Calculations on sulfur-site arsenic (As(S)) (site 2 of 2) in sodium orthothioborate in No. 15 (1 in 12) with HSE06 yield a calculated widest gap near the Fermi level of 1.616 eV, a calculated gap between filled and empty levels of 1.616 eV, a net spin moment of the cell of 1 μB and a largest spin moment on one atom of 0.247 μB.